DFT results

A surface Mo atom (bonded to O and 10 Mo, and to O of the adsorbate; 1.0 Å below the adsorbate-free surface's top heavy atom) beside intact adsorbed CO2 on 0.5 ML O(3-fold hollow)/Mo(110)-(2×1) (θ = 0.89 nm⁻²) was studied in r2SCAN on r2SCAN+rVV10 geometries, where its net Bader charge of the molybdenum atom in the ground state equals 0.68 e and its atoms-in-molecules (AIM) charge on Mo with the core vacancy present and its charge counted equals 0.23 e.
the gas-phase reaction AlH2(N(CH3)2) → AlH2 + N(CH3)2 was studied in a collision-limit estimate on r2SCAN-D4//PBE0-D3(BJ) with Lindemann falloff (remark: not checked against measurements), where its upper-limit log10 k (k in s⁻¹) at 300 °C with 100 Pa of N2 as bath gas equals -14.6.